First-principles data

compound  symmetry  system  functional  remark  formation energy [eV]
GaInSSe  R3m  Va<sub>S</sub><sup>×</sup>, 28-atom host supercell, chemical potentials taken from the elemental phases  LDA  doubtful: it includes the strain energy of another functional's geometry  3.5